Calculated properties

When orthorhombic GaAl₂B₂Sb₅ (space group Imm2, No. 44) is calculated with GGA-PBEsol, the minimum optical phonon frequency ω_min at the Γ point (imaginary modes negative) is 43.35 cm^-1, the directionally averaged lattice thermal conductivity κL at 300 K is 16.25 W m-1 K-1 and the directionally averaged lattice thermal conductivity at 300 K without isotope scattering is 16.82 W m-1 K-1.